Simulation summary

Compound; Symmetry; Functional; Result
AgMgGaTe3; Cm; Boltzmann equation in r²SCAN+rVV10; "off-diagonal fraction κOD/κL at 300 K (BTE, r2SCAN) 3.11 %; max/min LTC anisotropy at 300 K (DFT-r2SCAN + BTE) 1.50; lowest directional κL at 300 K (r2SCAN+vdW) 1.68 W/(m K); average phonon broadening relative to mode frequency at 300 K from the BTE with the r2SCAN functional 2.65 %; r2SCAN BTE lattice thermal conductivity at 300 K, averaged over x, y and z 1.98 W/(m K)"
Sr2Sc2O5; Pbam, No. 55; Boltzmann equation in r²SCAN; "off-diagonal fraction κOD/κL at 300 K (BTE, r2SCAN) 25.84 %; max/min LTC anisotropy at 300 K (DFT-r2SCAN + BTE) 1.14; smallest eigenvalue of the κL tensor at 300 K (r2SCAN-BTE) 2.36 W/(m K); average phonon broadening relative to mode frequency at 300 K from the BTE with the r2SCAN functional 5.69 %; average κL (r2SCAN, 300 K) 2.57 W/(m K)"